Calculated properties

Within DFT-LDA, IrRhPb4 (P4/mmm, #123) is found to have a density of states within about 0.2 eV of the Fermi energy of 0.466 states/eV per atom.
stannite copper cobalt tin selenide was studied in revTPSS, where its density of states within about 0.2 eV of the Fermi energy equals 0.194 states/eV per atom, its spin polarization P close to the Fermi level equals -26.73 % and its largest atomic spin magnetic moment equals 2.189 μB.
Within TPSS, Sr2Pt4SnGeSi2 (P-4m2, #115) (4 GPa) is found to have a density of states within about 0.2 eV of the Fermi energy of 0.418 states/eV per atom.
Within DFT-LDA, SrAu2Ga2 (P4/nmm, #129) (4 GPa) is found to have a density of states within about 0.2 eV of the Fermi energy of 0.418 states/eV per atom.
Cd4AgAl3 (P4/mmm) was studied in r2SCAN+SOC, where its density of states within about 0.2 eV of the Fermi energy equals 0.334 states/eV per atom.
Within DFT (PBEsol), CoAlF6 (R-3, #148) (keeping the IrAlF6 lattice) is found to have a density of states within about 0.2 eV of the Fermi energy of 0.847 states/eV per atom, a spin polarization P close to the Fermi level of -100 % and a largest atomic spin magnetic moment of 3.033 μB.
Nb5Ni (Cmmm, #65) (ε_[001] = +2%, uniaxial) was studied in DFT (PBEsol), where its density of states within about 0.2 eV of the Fermi energy equals 1.000 states/eV per atom, its E(ε) − E(0) equals 3.311 meV atom⁻¹ and its uniaxial stress σ (positive in tension) equals 3.389 GPa.
Within HSE06 hybrid DFT, Hf4MoWPb2 (P4/mmm, #123) is found to have a density of states within about 0.2 eV of the Fermi energy of 0.307 states/eV per atom.
Within MS2, V3Al (Pm-3n, #223) (remark: doubtful: the cell's symmetry or starting geometry may have kept it from a lower structure) is found to have a density of states within about 0.2 eV of the Fermi energy of 1.842 states/eV per atom.
La2Cu2PbSn (P-6m2, #187) (+1.6% biaxial strain parallel to (0001), zero out-of-plane strain) was studied in DFT (PBEsol), where its density of states within about 0.2 eV of the Fermi energy equals 0.299 states/eV per atom, its E(ε) − E(0) equals 7.333 meV atom⁻¹ and its mean in-plane stress σ∥ (positive = tensile) equals 2.971 GPa.
Fe6GaTl (P4/mmm, #123) (ε_biax = -1.5% in the (001) plane) was studied in DFT-LDA, where its density of states within about 0.2 eV of the Fermi energy equals 0.589 states/eV per atom, its spin polarization P close to the Fermi level equals -9.63 %, its largest atomic spin magnetic moment equals 2.317 μB, its magnetocrystalline anisotropy energy E_MCA (positive favors an easy axis) equals 0.052 meV atom⁻¹, its MCA energy density (+ easy axis, − easy plane) equals 0.687 MJ/m³ and its atomic orbital magnetic moment (most magnetic element) equals 0.070 μB.
Within GAM, SrNiMnGe2 (I-4m2) (-0.5% biaxial strain in the (110) plane) is found to have a density of states within about 0.2 eV of the Fermi energy of 0.515 states/eV per atom, a spin polarization P close to the Fermi level of 18.63 % and a largest atomic spin magnetic moment of 3.674 μB.